Calculated properties

We ran r2SCAN + T-matrix and Boltzmann transport on a Fe-for-Zn substitution (Fe(Zn)) in GaInZnO4 (R3m, no. 160) (ordered model, charge +1, 5 unpaired electrons, no free-carrier scattering, 1e20 defects/cm³, 300 K, relaxation-time approximation) (remark: this method missed its lab check on dopants that give free carriers; the defect's scattering is probably a little low; leaves out scattering by the defect's spin or reorientation; the real, disordered material conducts heat much less well) and found that its mean free path below which phonons carry 50% of the heat is 170 nm.